r2SCAN meta-GGA gives orthorhombic Y$_{2}$Te$_{3}$ (Fddd, no. 70) a total magnetic moment per atom of 0.00 μ_B/atom.

r2SCAN+rVV10 gives BaPtS3 (P63/mmc) a total magnetic moment per atom of 0.00 μ_B/atom.

r2SCAN meta-GGA gives orthorhombic VMgAgF$_{6}$ (Imma, no. 74) a total magnetic moment per atom of 0.00 μ_B/atom.

r2SCAN+rVV10 predicts that triclinic SnTl$_{4}$Se$_{2}$S$_{2}$ (P$\bar{1}$, no. 2) has a total magnetic moment per atom of 0.00 μ_B/atom.